Ge, manganese on a lattice site, at the measured lattice, charge -2, spin 5/2, about Td symmetry, nucleus: Mn with 4 Ge at 2.45 to 2.46 Å, part of the defect and with the most spin
functional: HSE06
remark: transition-metal guests' couplings missed their lab check; the orbital term is left out, and may be large
⁵⁵Mn principal hyperfine coupling constant of smallest magnitude: -48.7 MHz
⁵⁵Mn A-tensor principal component (middle by magnitude): -48.7 MHz
A(⁵⁵Mn) principal value of largest magnitude: -48.7 MHz
contact hyperfine coupling of manganese-55 arising from core spin polarization: -215 MHz

Mg-doped monoclinic ZrO₂ (P21/c) with Mg on 6.25% of cation sites and charge-compensating vacancies on 3.12% of O sites, in-plane lattice fixed to the polar phase's (001) plane at 0% biaxial strain, most stable orientation of this phase, one Zr₃₀Mg₂O₆₂ special quasirandom structure
functional: r2SCAN
remark: not checked against measurements; the polar phase is strongly distorted
energy above the polar Pca2_1 film: -44.3 meV per formula unit